Simulation summary

LAK on r2SCAN geometries gives an O atom (bonded to 1 In and 3 Zn at 1.97 to 2.42 Å) in In-Ga-Zn oxide (amorphous, 1:1:4 metal atomic ratio) (no defects, quench #1) (remark: such values missed their lab check; a learned potential made the glass) a C_Q(¹⁷O) of -2.60 MHz.

optB88-vdW//rev-vdW-DF2 gives the reaction SiF4* → SiF3* + F* on Si-terminated C49-TiSi2(021) (axes a < c < b) (remark: not checked against measurements) a ΔEr (each adsorbed species calculated separately) of -0.43 eV.

LAK on r2SCAN geometries predicts that an In atom (neighbours O at 2.07, 2.15, 2.16, 2.24 and 2.38 Å; nearest metal Zn at 3.00 Å; 4.3 Å from the defect) at an O vacancy (charge +1; the missing O was bonded to 3 In and 1 Zn; nearest metals In at 2.1 Å, Zn at 2.2 Å, In at 2.6 Å, In at 3.1 Å and In at 3.3 Å) in melt-quenched amorphous InGaZnO4 (quench rate 3 K/ps) (remark: not checked against measurements; a learned potential made the glass; it may ionize in a larger cell; the isotropic part lacks core polarization; this form is never the stable one in HSE06) has a ¹¹⁵In isotropic hyperfine coupling constant of 213 MHz, a principal value of A(¹¹⁵In) with the smallest magnitude of 212 MHz, a middle eigenvalue of the In-115 hyperfine matrix (ordered by magnitude) of 213 MHz and a principal value of A(¹¹⁵In) with the largest magnitude of 215 MHz.

r2SCAN + a Boltzmann size-effect model gives orthorhombic Nb-Pd compound NbPd2 (Immm, No. 71) (single-crystalline, (001) top surface, I ∥ [100], specularity parameter p = 0 at all surfaces) (remark: not checked against measurements; its bulk resistivity comes from a calculation that missed its lab check) a film resistivity ρ at t = 5 nm, T = 295 K of 12.4 μΩ cm, a film resistivity ρ at t = 10 nm, T = 295 K of 11.0 μΩ cm and a film resistivity ρ at t = 20 nm, T = 295 K of 10.2 μΩ cm.

transition-state theory on HSE06-D3(BJ)//r2SCAN+rVV10 predicts that the reaction N-H* + SiH3Me → N-SiH2Me* + H2 (SiH3Me = methylsilane) on amorphous Si3N4 with 4.3 NH2 and 4.3 NH per nm² (1.16 nm² cell, gas at 10 Pa) (remark: r2SCAN+rVV10 missed its lab check on sticking probabilities; its edge-sharing tetrahedra may be unusually reactive; one patch of a glass that a learned potential made; the slab has a lower form) has a log10 of the site-normalized net reaction rate in s⁻¹ at 150 °C, with competing channels neglected of -11.1, a log10 of the site-normalized net reaction rate in s⁻¹ at 250 °C, with competing channels neglected of -9.2, a log10 of the site-normalized net reaction rate in s⁻¹ at 350 °C, with competing channels neglected of -7.8 and a log10 of the site-normalized net reaction rate in s⁻¹ at 450 °C, with competing channels neglected of -6.8.

TASK on r2SCAN geometries predicts that InGaZnO4:F (R3m, 2.78% substitution on the O site, [F] = 1.4×10²¹ cm⁻³) (crystal with Ga and Zn in separate layers, periodic array of neutral dopants, site beside 1 Ga and 3 Zn, at the undoped r2SCAN lattice, site symmetry m, no spin-orbit coupling) (remark: not checked against measurements; another form is close in energy, and other methods may prefer it) has a rigid-band Fermi level above the CBM of the pristine host at the same electron density of 1.249 eV and a N(EF) of the undoped host with rigid bands filled to the same electron concentration of 2.1e+21 per eV per cm³.

LC-ωPBE-D3(BJ)/SMD//B3LYP-D4 gives the aqueous reaction between H2O2 and the [B(OH)3(OOH)]⁻ anion yielding H2O and [B(OH)2(OOH)2]⁻ (in pure water, 1 M undissociated molecules, continuum solvation only) (remark: checked against only a few measurements) a Gibbs free energy change for the reaction at 25 °C of -7.8 kJ mol⁻¹.

ωB97M-V with measured sublimation enthalpies predicts that the reaction 1/2 [RuCl4]2(g) → Ru(s) + 2 Cl2(g) (remark: this method missed its lab check) has a reaction enthalpy at 298 K of 1.31 eV.